Calculations on Nb2Sn2Te5SSe2 (space group No. 8) with r2SCAN+D3(BJ) yield an average DOS within approximately ±0.4 eV of the Fermi level of 0.361 states/eV per atom.